compound & space group & system & theory & remark & result \\
\hline
gaseous MoCl2(OEt) & - & name: dichloro(ethoxo)molybdenum & binary-encounter-Bethe (BEB) theory on G0W0 levels//ωB97X-D3(BJ) & not checked against measurements & maximum total ionisation cross section by electron impact 19.6 Å²; position of the maximum in the electron ionisation cross-section 74 eV \\
Ge(100)-(2×1), with one H on each dimer atom & - & surface Ge atom (bonded to 3 Ge, and to Mg of the adsorbate; 0.1 Å above the adsorbate-free surface's top heavy atom) beside the adsorbed product of the step Ge-H* + MgCp2 → Ge-Mg(C5H5)* + CpH, coverage 0.78 per nm² & r²SCAN ΔSCF on r²SCAN+rVV10 geometries & its lab check passed, but had no case like this; a 3p hole stands in for the 3d one; the product may have lower forms & Ge 3d5/2 core ionization energy (relative to the vacuum level of the surface with no adsorbate, calibrated using one experimental peak) 33.36 eV; Ge 3d5/2 chemical shift referenced to the substrate's own Ge 3d5/2 line -0.30 eV; Ge 3d5/2 BE shift from the substrate line (initial-state part only) -0.35 eV; ΔBE_final(Ge 3d5/2) vs. substrate peak 0.05 eV \\
beta-Si3N4 & P63/m & Mg on Si's site next to Ti on Si's site, net spin 0 μB at charge 0 and 1 μB at charge -1, in a metastable form at charge -1 & DD-r²SCAN & such values missed their lab check & vertical transition energy for radiative electron capture, initial charge state 0 2.21 eV; vertical hole photoionization energy of the defect in charge state 0 4.74 eV \\
Ti2AlN & P63/mmc & MAX-phase structure, in shear on (10-10) along [-12-10], other stresses relaxed & RPBE & the same calculation in r2SCAN missed its lab check & ideal shear strength (first maximum of the true stress) 19.9 GPa \\
gas-phase reaction of tetracarbonyl(cyclopentadienyl)tantalum with HBr to form TaBr(CO)$_{4}$ and cyclopentadiene & - & - & ωB97X-D3(BJ) & - & d(Ta–Br) of the new bond in the first product 2.46 Å; Mayer bond index for the Ta-Br bond formed in the first product 1.09; partial atomic charge (Hirshfeld) on Ta in product 1 0.29 e; d(H–C) of the new bond in the second product 1.11 Å; Mayer bond order of the second product's new hydrogen–carbon bond 0.92 \\
gaseous LaOCl & - & name: chlorooxolanthanum & binary-encounter-Bethe (BEB) theory on G0W0 levels//ωB97X-D3(BJ) & not checked against measurements & maximum total ionisation cross section by electron impact 12.2 Å²; position of the maximum in the electron ionisation cross-section 68 eV \\
Ta on the Si site at the (114)[1-10] symmetric tilt grain boundary in C11b WSi$_{2}$ & - & solute swapped for a Si atom 1.7 Å from the plane of the boundary, one per 0.82 nm² of boundary area & r²SCAN & not checked against measurements & solute segregation energy, referenced to a substitutional site in bulk WSi$_{2}$ (negative values favour segregation) -0.98 eV \\
beta-Ga2O3 & C2/m & S on O's site next to interstitial O, charge 0, at a 3-fold site of O, Cs symmetry, atom: the defect's O, with 1 S, 2 Ga and 3 O as neighbours & r²SCAN & - & highest local vibrational mode (LVM) frequency with only this atom allowed to move 888 cm-1; middle principal Einstein frequency of the atom with the rest of the lattice held fixed 545 cm-1; ν̃_E (softest axis, all other atoms fixed) 357 cm-1 \\
the reaction H2O2* → 2 OH* on Mo(110) precovered with 1.1 PhMe per nm² & - & 1.75 nm² cell & harmonic transition-state theory on rev-vdW-DF2 & this method missed its lab check on clean surfaces' barriers; a lower path, on which other bonds change too, may exist; no saddle, as the path falls straight to the products; may be too fast, as any rise to the separated fragments isn't counted; a reactant or product has no intact minimum & base-10 logarithm of the per-site reverse rate constant in s⁻¹ at 300 °C and unit coverages -30.6 \\
Si-site C substitution at the coincidence interface joining tetragonal MoSi$_{2}$(110) to O-terminated α-quartz-type SiO$_{2}$(0001) & - & 1 solute per 1.59 nm², 9:7 surface unit cell match, twist angle 19°, SiO$_{2}$ strain 4.4% and 4% & r²SCAN & this method missed its lab check; an idealized interface, with no sites tried inside the SiO2; the partner has distorted; the conductor would break within itself first; the fracture surfaces are metastable; the bare oxygen-rich face may have a lower form & solute-induced change in the work of separation per solute atom in the Rice-Wang model, solute on the MoSi$_{2}$ side after fracture (negative = embrittling) -1.50 eV; ΔW$_{sep}$/A, solute on the MoSi$_{2}$ fracture surface -0.15 J m⁻² \\
B on Si's site with added H near the interface of SiO2 on Si(001) (model 3) & - & 3.5 Å into the Si from interface 1 & r²SCAN & one site in one model; this method missed its lab check & Si-H bond length, charge state 0 1.490 Å; harmonic ν(Si-H) at charge state 0 2167 cm-1; anharmonic silicon-hydrogen stretching wavenumber, charge 0 2094 cm-1; harmonic Si-D stretch wavenumber at charge state 0 1560 cm-1; anharmonic Si–D stretching-mode wavenumber (q = 0) 1521 cm-1 \\
amorphous ternary oxide containing indium and gallium in a mole ratio of 1 to 1 & - & O atom (bonded to 2 In and 1 Ga at 1.80 to 2.10 Å), quenched sample no. 6, free of defects & LAK on r²SCAN geometries & such values missed their lab check; a learned potential made the glass & nuclear quadrupole coupling constant C_Q of ¹⁷O 3.48 MHz \\
(110) surface of diamond covered with hydrogen except at the reaction site & - & reaction H(g) + SiH3* → SiH2* + H2(g) (abstraction by a radical) at a surface C atom, with an H-terminated C neighbour, 1.07 nm² supercell & r²SCAN+rVV10 & - & ΔE$_{ZPE}$ of adsorption, prior to reaction 0.02 eV; change in the reaction energy on including ZPE, for separated reactants going to separated products 0.01 eV \\
aqueous conversion of [Co(NO3)(OH)(H2O)4]⁺ (octahedral, singlet, ligand bound by 1 O) to [Co(NO3)(OH)(H2O)4]⁺ (octahedral, quintet, ligand bound by 1 O) & - & ligand, in any protonation state: nitrate & ωB97M-V/SMD//B3LYP-D4 with no outer waters & not checked against measurements; a closed shell was kept, though an open one is lower & standard Gibbs energy change at 25 °C 8.2 kJ mol⁻¹ \\
ferroelectric orthorhombic hafnium oxide & - & Mg$_{Hf}$-F$_{O}$ pair, minimum-energy configuration at every charge state & HSE & not checked against measurements & lowest principal value of the defect elastic dipole, q = -1, Fermi energy at the valence-band maximum (expansion positive) -1.2 eV; elastic dipole P$_{mid}$ (intermediate eigenvalue, positive for outward expansion of the crystal), charge -1, E$_{F}$ = VBM 1.7 eV; highest elastic dipole principal value for the defect with charge -1, Fermi level at the top of the valence band (expansion positive) 3.7 eV \\
reaction Ru(C6H6)(chd)* → Ru(chd)* + C6H6* on Ru(10-11) & - & chd: 1,3-cyclohexadiene & optB88-vdW//rev-vdW-DF2 & this method puts whole depositions too far uphill; an adsorbate's ring lies on the surface, and has nearly left its metal & energy change of the surface reaction, each species adsorbed on its own -3.18 eV \\